Computed values

Formula, Space group, Case, Functional, Remark, Formation energy with Fermi level in mid gap [eV]
Hf3SiO8, I-42m, "Hf vacancy, site 4d at 0 0.5 0.25, in the growth that favours it most", r2SCAN with HSE06 band edges, further charges may be stable, 1.51